Computed values

4H-silicon carbide, interstitial palladium atom | r²SCAN | nearest-neighbor Pd-C distance (charge state +2) 1.85 Å | nearest-neighbor Pd-C distance (charge state +1) 1.95 Å | nearest-neighbor Pd-C distance (charge state 0) 1.99 Å
cubic diamond (carbon), palladium substitutional | HSE | nearest-neighbor Pd-C distance (charge state +2) 1.83 Å | off-center distance of the Pd dopant, charge state +2 0.03 Å | nearest-neighbor Pd-C distance (charge state +1) 1.84 Å | off-center distance of the Pd dopant, charge state +1 0.11 Å | nearest-neighbor Pd-C distance (charge state 0) 1.81 Å | off-center distance of the Pd dopant, charge state 0 0.25 Å